Computed values

Task: estimate the DFT-PBE result for HfV2C2Si (P3m1) (-3.6% biaxial strain in the (0001) plane).
Answer: calculated band gap E_g 0.00 eV

Q: What does HSE06@PBE give for CdSnW2O8 (P2)?
A: The calculated minimum direct band gap is 2.857 eV.

Q: What does DFT-PBE give for W2Mn3Si (P63/mmc)?
A: The maximum local spin moment is 1.380 μB.

Q: What does PET-MAD-S 1.6 (machine-learned potential) give for zinc-blende SiGe?
A: The bulk modulus K is 78 GPa.

Task: estimate the PET-OMat-S (machine-learned potential) result for PdNi3Ge2Si2 (Pm).
Answer: G_H 53.02 GPa, Young's modulus (Voigt–Reuss–Hill average) 141.4 GPa, Poisson's ratio (Hill) 0.333, v_L (polycrystal) 5.374 km s⁻¹, aggregate shear-wave velocity V_S 2.686 km s⁻¹ and Debye temperature from elastic wave velocities 375.2 K

Q: What does PET-OMat-S (machine-learned potential) give for RuCo4Ni2 (Cm) (-0.8% biaxial strain in the (010) plane)?
A: The strain-induced change in total energy is 1.662 meV atom⁻¹ and the avg. in-plane stress (+ = tension) is -2.931 GPa.

Task: estimate the rev-vdW-DF2 result for beta-hafnium chloronitride.
Answer: mean atomic volume 16.9 Å3/atom

Task: estimate the PBE+U result for Mg3NiAs2O9 (C2/m).
Answer: heat of formation -2.25 eV/atom

Q: What does DFT-PBE give for LaMn4C4 (P42/n)?
A: The magnetic moment is 0.10 Bohr magnetons per atom.

Q: What does AM05 give for KNbO3 (Pm-3m) (+2.25% biaxial strain in the (001) plane)?
A: The calculated band gap E_g is 1.40 eV.

Q: What does BLYP give for MnFeCoNi5 (Pmm2)?
A: The D(E) averaged from about 0.2 eV below to about 0.2 eV above E_F is 0.777 states/eV per atom, the DOS spin polarization near E_F is -14.75 % and the maximum local spin moment is 3.101 μB.

Task: estimate the PBE+D3(BJ) result for WMoO4 (P-6m2).
Answer: bulk modulus K 107 GPa

Task: estimate the PET-MAD-S 1.6 (machine-learned potential) result for Pt3Cu2Hg3 (P4mm) (-0.5% biaxial strain in the (001) plane).
Answer: mean atomic volume 16.7 Å3/atom

Q: What does rev-vdW-DF2 give for SrPbPI (Pmm2)?
A: The mean atomic volume is 45.1 Å3/atom.

Task: estimate the PET-OMat-S (machine-learned potential) result for CsGa7 (R-3m) (+2% uniaxial strain along [0001]).
Answer: strain-induced change in total energy 1.907 meV atom⁻¹ and stress along the uniaxial loading direction (positive for tension) 1.176 GPa

Task: estimate the DFT-r2SCAN result for Sc2In2Al3N7 (R3m) (-1% biaxial strain in the (0001) plane).
Answer: electron band mass 0.58 m0

Q: What does DFT-PBE give for C15 YIr2 (-0.5% biaxial strain in the (001) plane)?
A: The D(E) averaged from about 0.2 eV below to about 0.2 eV above E_F is 0.596 states/eV per atom.

Q: What does MACE-MPA-0 (machine-learned potential) give for WHfSi2 (Pmc21) (remark: doubtful: it relaxed to a cell whose proportions differ from the given one's by over 8%)?
A: The bulk modulus K is 158 GPa.

Task: estimate the MACE-MPA-0 (machine-learned potential) result for Hf2MoN3 (I4/mmm).
Answer: c44 71.98 GPa, Poisson's ratio (Hill) 0.340, v_L (polycrystal) 6.141 km s⁻¹, aggregate shear-wave velocity V_S 3.023 km s⁻¹ and Debye temperature from elastic wave velocities 450.0 K

Q: What does r2SCAN+D3(BJ) give for Cu2ZnSnO4 (P4mm) (at 1.5 GPa)?
A: The relative volume change is -4.750 %.

Q: What does GFN1-xTB (tight binding) give for SiC3 (P-4m2) (+1.5% biaxial strain in the (001) plane)?
A: The calculated minimum direct band gap is 3.135 eV.

Q: What does DFT-PBEsol give for ZrGa2 (Fddd)?
A: The heat of formation is -0.36 eV/atom.

Q: What does DFT-PBEsol give for Zr2Ti3N5 (R-3m) (-1.5% biaxial strain in the (0001) plane)?
A: The mean atomic volume is 10.1 Å3/atom.

Q: What does PET-OMat-S+D3(BJ) (machine-learned potential) give for WMo3S6Se2 (P-6m2)?
A: The c44 is 15.15 GPa and the Poisson's ratio (Hill) is 0.240.

Task: estimate the PET-MAD-S 1.6+D3(BJ) (machine-learned potential) result for Ga3AlO6 (Cm) (-1.6% uniaxial strain along [010]).
Answer: strain-induced change in total energy 2.509 meV atom⁻¹ and stress along the uniaxial loading direction (positive for tension) -5.030 GPa

Task: estimate the PET-OMat-S (machine-learned potential) result for GeBi2SeTe3 (Imm2) (remark: without LO-TO splitting).
Answer: highest-frequency Γ mode without LO–TO splitting 222 cm-1

Task: estimate the DFT-PBE result for SrCaZrTiO6 (P4/n) (-1.2% uniaxial strain along [110]).
Answer: unit cell dimension c 8.147 Å, ρ 4.731 g/cc, mean NN distance 2.093 Å, d_min(Sr–first shell) 2.584 Å, longest Sr–neighbour distance in the first coordination sphere 2.799 Å and mean lateral strain ε_lat 0.243 %

Q: What does MEAM (force field) give for CoCu (P4/mmm)?
A: The mean atomic volume is 11.6 Å3/atom.

Q: What does DFT-PBE give for aluminum orthoarsenate (I-4)?
A: The electron band mass is 0.64 m0.

In the lab, TiO2 (anatase, I41/amd) shows an electron mass of 1 m_e (approximate).
Q: What does DFT (LDA) give for rutile titanium(IV) oxide (remark: doubtful)?
A: The electron band mass is 0.78 m0.

Task: estimate the DFT-PBEsol result for Ru3Co3Ni (R3m) (+1.5% uniaxial strain along [0001]).
Answer: lattice parameter a 2.577 Å, unit cell dimension c 43.70 Å, ρ 10.68 g/cc, mean NN distance 2.510 Å, d_min(Co–first shell) 2.446 Å and longest Co–neighbour distance in the first coordination sphere 2.600 Å

Q: What does DFT (LDA) give for TiCo2Al2 (I4/mmm)?
A: The D(E) averaged from about 0.2 eV below to about 0.2 eV above E_F is 0.948 states/eV per atom, the DOS spin polarization near E_F is -20.99 % and the maximum local spin moment is 1.206 μB.